Computed values

With DFT (PBEsol), we obtain for a (10-10) slab of SnAu2In2 in P-3m1 (11.9 Å thick film) a N(E) within ~0.2 eV of EF of 0.456 states/eV per atom. Calculations on a neutral Al vacancy (5-fold site) in CaPtPdAl2 in P4/nmm (30-atom cell) with HSEsol yield a N(E) within ~0.4 eV of EF of 0.362 states/eV per atom.